Computed values

low-cristobalite SiO₂(101) with 4.9 single silanol groups per square nanometre, reaction O-Fe(acac)2* + H2O → O-Fe(OH)(acac)* + Hacac (co-reactant's ligand exchange; following O-H* + Fe(acac)3 → O-Fe(acac)2* + Hacac; the grafted Fe is bonded to one O of the surface), surface supercell of 1.63 nm² by RPBE//r2SCAN+rVV10 (remark: r2SCAN+rVV10 missed its lab check on barriers; a higher saddle may lie on the way; a lower path may exist) -> activation energy with respect to the adsorbed reactant 0.60 eV, ΔE‡ measured from the infinitely separated reactants 0.25 eV, reverse activation energy from the adsorbed products 0.06 eV, effective energy barrier including the desorption step (largest climb from any state to any later state) 0.60 eV